DFT results

Task: estimate the r2SCAN result for the (111) facet of AuCu3-type YTl3 [Pm-3m, No. 221].
Answer: surface energy 0.55 J/m²

Q: What does r2SCAN give for orthorhombic MgZrIn [Amm2, No. 38]?
A: The E_form is -0.30 eV atom⁻¹.

Q: What does r2SCAN+rVV10 give for the (01-18) facet of rhombohedral ZnAlBiTe [R3m, No. 160]?
A: The surface energy is 0.51 J/m².

Task: estimate the r2SCAN result for a neutral oxygen vacancy (V_O) in tetragonal Sr3Sc2O6 [I4/mmm, No. 139] (O-rich).
Answer: formation energy E_f 6.19 eV